HSE06 on r²SCAN geometries run on MgZnO2 (Pmc21) with Ce replacing 6.25% of the Zn atoms, i.e. 1.3×10²¹ Ce atoms per cm³, chemically ordered alloy, periodic neutral impurities, r2SCAN lattice of the undoped host, spin-orbit coupling neglected (remark: not checked against measurements) finished: shift of the valence band edge on doping (aligned at the host's cores) = -0.050 eV, spectral weight kept by the valence band edge = 89 %, share of the valence band edge on Ce = 0.1 %, shift of the conduction band edge on doping (aligned at the host's cores) = -0.113 eV, spectral weight kept by the conduction band edge = 93 %, share of the conduction band edge on Ce = 2.3 %